- MgAu2AgAl2 (space group P-3m1): PBEsol bulk modulus 108 GPa
- ZrCrB (space group P4/nmm): PBEsol bulk modulus 201 GPa
- Na2Li2V4SeS7 (space group Cm): PBEsol bulk modulus 82 GPa
- Co7Cu3 (space group P-6m2): EAM (force field) bulk modulus 158 GPa
- Ta4W5 (space group I4/mmm): EAM (force field) bulk modulus 251 GPa
- YMnFeSi2 (space group I-4m2): PET-OMat-S (machine-learned potential) bulk modulus 126 GPa
- Pd7Ag2 (space group P-31m): EAM (force field) bulk modulus 171 GPa
- Mg3Ge2 (space group P4/mbm): PET-OMAD-S (machine-learned potential) bulk modulus 53 GPa
- HfZrTi2As2 (space group Cmcm): PET-OMAD-S (machine-learned potential) bulk modulus 131 GPa
- Pd5S (space group P-1): PBEsol bulk modulus 180 GPa
- Zr2FeIn (space group P4/mmm): MACE-MPA-0 (machine-learned potential) bulk modulus 104 GPa
- Cs2PbSn2Te4 (space group C2/m): PET-MAD-S 1.6 (machine-learned potential) bulk modulus 18 GPa
- SrAgBi (space group F-43m): r2SCAN bulk modulus 43 GPa
- Zn2Si2PSbAs2 (space group C2): PET-MAD-S 1.6+D3(BJ) (machine-learned potential) bulk modulus 71 GPa
- Li2AlPt3Pd6 (space group C2/m): PBEsol bulk modulus 179 GPa
- CsRb2Ag3Sb2 (space group R-3m): PBEsol bulk modulus 20 GPa
- La3PdZn (space group C2/m): PBEsol bulk modulus 54 GPa
- ScHf2Al3 (space group Imma): PET-OMAD-S (machine-learned potential) bulk modulus 96 GPa
- ScNb2O6 (space group P21/c): SevenNet-l3i5 (machine-learned potential) bulk modulus 186 GPa
- Pt3Pd2 (space group I4/mmm): PBEsol bulk modulus 255 GPa
- EuHBr (space group P4/nmm): r2SCAN bulk modulus 38 GPa
- Pd7Au (space group Fm-3m): SevenNet-0 (machine-learned potential) bulk modulus 166 GPa
- Ta2NbMo8 (space group C2/m): PBEsol bulk modulus 258 GPa
- FrKCl2 (space group R-3m): PET-MAD-S 1.6+D3(BJ) (machine-learned potential) bulk modulus 15 GPa
- Cu2CdGeS4 (space group I-42m): MACE-MPA-0 (machine-learned potential) bulk modulus 65 GPa
- Zr2TiNbN4 (space group P4mm): PBEsol bulk modulus 283 GPa
- LiAgAlGaS4 (space group I-4): PET-OMAD-S+D3(BJ) (machine-learned potential) bulk modulus 61 GPa
- Ba2SrMg3O6 (space group C2): rigid-ion Morse (force field) bulk modulus 70 GPa
- MnIr2Ni6 (space group P-1): PET-OMat-S (machine-learned potential) (remark: not the ground state) bulk modulus 144 GPa
- Cd2HgSeTe2 (space group P3m1): PBEsol bulk modulus 44 GPa
- AuCu2Zn (space group Pmmm): PET-OMat-S (machine-learned potential) bulk modulus 126 GPa
- BaBe2ZnB2O6F2 (space group P-3): SevenNet-0 (machine-learned potential) bulk modulus 89 GPa